Formula; Symmetry; Case; Theory; Remark; Surface energy per unit area [J/m^2]; experimental value
(0001) GaAlO3 surface; R-3, rhombohedral; t_film = 17.9 Å; DFT-PBEsol; doubtful: it includes the strain energy of another functional's geometry; 1.4; -
(0001) hcp zinc surface; -; t_film = 10.2 Å; DFT (LDA); doubtful: it includes the strain energy of another functional's geometry; 0.5; surface energy = 0.575 J/m² (hcp, single crystal, (0001) face, cleavage)
(010) AgBiS surface; Pnma, orthorhombic; t_film = 4.4 Å; PET-MAD-S 1.6 (machine-learned potential); -; 0.3; -
(110) ordered Hf0.5Ti0.5N surface; P4/mmm, tetragonal; t_film = 6.5 Å; DFT-PBEsol; doubtful: it includes the strain energy of another functional's geometry; 1.6; -
(11-20) silver gallium oxide surface; P3m1, trigonal; t_film = 7.7 Å; MACE-MPA-0 (machine-learned potential); -; -0.2; -
ZrO2; P42/nmc; (100) surface, 10.8 Å film; DFT-r2SCAN; doubtful: it includes the strain energy of another functional's geometry; 1.3; ZrO2 (tetragonal, P42/nmc): mean surface energy = 0.9 J/m² (powder, nanostructure, surface enthalpy, nanocrystalline, area from XRD crystallite size, oxide melt solution calorimetry)
(100) ordered Ga0.8Al0.2Sb surface; Imm2, orthorhombic; t_film = 4.4 Å; MACE-MPA-0 (machine-learned potential); -; 0.4; -
(11-20) SrMn2As2 surface; P-3m1, trigonal; t_film = 7.9 Å; SevenNet-0 (machine-learned potential); not the ground state; 0.7; -